In experiments on SiC (4H, P63mc), the thermal conductivity is 345 W/(m K) (single crystal, along c, 300 K, semi-insulating). In experiments on SiC (hexagonal α, P63mc), the thermal conductivity is 490 W/(m K) (single crystal, in the basal plane, 298 K). In experiments on SiC (α, P63mc), the thermal conductivity is 490 W/(m K) (300 K). With r²SCAN, we obtain for 8H-SiC in P63mc a lowest zone-centre optic mode frequency (negative when imaginary) of 115.2 cm-1, a direction-averaged lattice contribution to the thermal conductivity at 300 K of 344.1 W/m·K, a κ_L perpendicular to c at 300 K of 387.9 W/m·K, a lattice contribution to the c-axis thermal conductivity at 300 K of 256.4 W/m·K and an average κ_L at 300 K (isotopically pure) of 389.9 W/m·K.

With r²SCAN, we obtain for AlBAs₂ in P4̄m2 a lowest zone-centre optic mode frequency (negative when imaginary) of 84.54 cm-1, a direction-averaged lattice contribution to the thermal conductivity at 300 K of 52.84 W/m·K, a κ_L perpendicular to c at 300 K of 61.08 W/m·K and an average κ_L at 300 K (isotopically pure) of 54.06 W/m·K.

With r²SCAN, we obtain for CuAu-type InAgS₂ a lowest zone-centre optic mode frequency (negative when imaginary) of 39.49 cm-1.

With PBEsol, we obtain for Mg2V2O7 in C2/m (-1.5% biaxial strain in the (100) plane, other dimensions held) a lowest zone-centre optic mode frequency (negative when imaginary) of 67.33 cm-1, a one-third of the trace of the high-frequency dielectric tensor of 4.449 and a zero-frequency electronic refractive index (directional average) of 2.109.

With HSE03, we obtain for Co₂TaB₂ in I4/mmm (-2.25% biaxial strain in the (110) plane) a lowest zone-centre optic mode frequency (negative when imaginary) of 160.8 cm-1.

Calculations on ZnSe in R3m (+2% biaxial strain in the (0001) plane) with PET-OMat-S (machine-learned potential) yield a lowest zone-centre optic mode frequency (negative when imaginary) of 43.76 cm-1.

Calculations on BiGaMg₂O₆ in R3 (-3% biaxial strain in the (10-10) plane) with PBEsol yield a lowest zone-centre optic mode frequency (negative when imaginary) of 177.6 cm-1, a one-third of the trace of the high-frequency dielectric tensor of 5.108 and a zero-frequency electronic refractive index (directional average) of 2.260.

With r2SCAN+D3(BJ), we obtain for SnTe₂ in R3̄m a lowest zone-centre optic mode frequency (negative when imaginary) of 21.13 cm-1.

Calculations on clausthalite (PbSe) (-1.2% biaxial strain in the (110) plane) with vdW-DF2 yield a lowest zone-centre optic mode frequency (negative when imaginary) of -25.52 cm-1.

With PBEsol, we obtain for W₂VNb in Fm3̄m a lowest zone-centre optic mode frequency (negative when imaginary) of 156.3 cm-1, a total EPC strength λ of 0.282 and an electron mean free path (EMFP) at 300 K of 13.07 nm.

With PET-MAD-S 1.6 (machine-learned potential), we obtain for Sr2Ca2AsS2Cl in Imm2 a lowest zone-centre optic mode frequency (negative when imaginary) of 85.35 cm-1.

Calculations on PdPt2Bi2 in R-3m (+2% biaxial strain in the (0001) plane, other dimensions held) with PBEsol yield a lowest zone-centre optic mode frequency (negative when imaginary) of 70.99 cm-1.

Calculations on SnAlRe in I4mm with LDA yield a lowest zone-centre optic mode frequency (negative when imaginary) of 155.9 cm-1.

With r²SCAN, we obtain for Ag2Co5 in I4/mmm (remark: doubtful: it relaxed to a cell whose proportions differ from the given one's by over 8%) a lowest zone-centre optic mode frequency (negative when imaginary) of 79.23 cm-1.

Calculations on NiSb₂ in Fm3̄m with r²SCAN yield a lowest zone-centre optic mode frequency (negative when imaginary) of 117.3 cm-1.

With HSE06, we obtain for Ag₃Ni₂Zr in P6/mmm a lowest zone-centre optic mode frequency (negative when imaginary) of -75.29 cm-1.

Calculations on ZnPtBa₂N in P4/mmm with SevenNet-l3i5 (machine-learned potential) yield a lowest zone-centre optic mode frequency (negative when imaginary) of 44.88 cm-1.

Calculations on InNbHfC in P3̄m1 with HSE06 yield a lowest zone-centre optic mode frequency (negative when imaginary) of 59.28 cm-1.

With HSE06, we obtain for SbAuNiSn in P3m1 a lowest zone-centre optic mode frequency (negative when imaginary) of 76.79 cm-1.

Calculations on ordered In₀.₂₅Al₀.₇₅As in P3m1 with rev-vdW-DF2 yield a lowest zone-centre optic mode frequency (negative when imaginary) of 43.01 cm-1.

With r²SCAN, we obtain for TiWPtAl3 in Amm2 (-2% uniaxial strain along [010]) a lowest zone-centre optic mode frequency (negative when imaginary) of 109.9 cm-1.

Calculations on V₂WTiGe₂ in P4mm with HSE06 yield a lowest zone-centre optic mode frequency (negative when imaginary) of 97.56 cm-1.

With r²SCAN, we obtain for Ca₂MgS₃ in Immm a lowest zone-centre optic mode frequency (negative when imaginary) of 64.53 cm-1.

With PBEsol, we obtain for Ge₃Si₆C in Cm (+3% uniaxial strain along [001], other dimensions held) a lowest zone-centre optic mode frequency (negative when imaginary) of 94.40 cm-1.

With r²SCAN, we obtain for Zn₂Pt₃V in P4/mmm a lowest zone-centre optic mode frequency (negative when imaginary) of 55.57 cm-1.

With r²SCAN, we obtain for VTi₂Si₂ in P4/mbm a lowest zone-centre optic mode frequency (negative when imaginary) of 148.2 cm-1.

Calculations on CuO in P4₂/mmc (-0.8% uniaxial strain along [100]) with r²SCAN yield a lowest zone-centre optic mode frequency (negative when imaginary) of 176.1 cm-1.

Calculations on PdAuCuIn in Pmmm with PET-OMat-S (machine-learned potential) yield a lowest zone-centre optic mode frequency (negative when imaginary) of 67.73 cm-1.

With r²SCAN, we obtain for zircon VLuO₄ a lowest zone-centre optic mode frequency (negative when imaginary) of 96.90 cm-1, a one-third of the trace of the high-frequency dielectric tensor of 4.143, a zero-frequency electronic refractive index (directional average) of 2.035 and a n_e − n_o of 0.179.

In experiments on unstrained SiO2 (quartz, P3121), the refractive index is 1.54 (rounded). Calculations on SiO2 in P6322 (+3.38% shear strain between [11-20] and [1-100]) with PBEsol yield a lowest zone-centre optic mode frequency (negative when imaginary) of 14.81 cm-1 and a zero-frequency electronic refractive index (directional average) of 1.478.

With r²SCAN, we obtain for Ga₇N₂P₄As in R3m a lowest zone-centre optic mode frequency (negative when imaginary) of 44.36 cm-1.

Calculations on PbHg₂GeP₄ in I4̄ with PET-OMat-S (machine-learned potential) yield a lowest zone-centre optic mode frequency (negative when imaginary) of 33.31 cm-1.